DFT results

With r²SCAN, we obtain for monoclinic Ti4TaW3C4 (space group Cm) (+3% biaxial strain in the (001) plane) an average DOS within approximately ±0.4 eV of the Fermi level of 0.614 states/eV per atom, an elastic strain energy of 22.45 meV atom⁻¹ and an average of the two in-plane principal stresses (tension taken as positive) of 9.394 GPa.